DFT results

Compound; System; Theory; Remark; Intensity-weighted band center in the harmonic approximation [cm-1]
hydroxylated (101) face of α-cristobalite SiO2 with 4.9 OH nm⁻² present as single silanols; "band of the rock of CH3 bonded to Si (mixed with the antisymmetric Si-C stretch of CH3 bonded to Si; motion of the slab's own bonds; the 3rd highest in wavenumber of 3 such; 2 modes per cell) at the reacting site before the step O-SiMe3* + SiH2Cl2 → O-SiH2Cl* + SiMe3Cl (earlier: SiMe3(NMe2) binds at O-H and loses NMe2 as HNMe2), cell area 1.6 nm²"; PBEsol; "such values missed their lab check in r2SCAN+rVV10; less sure, as it couples to atoms that were held"; 641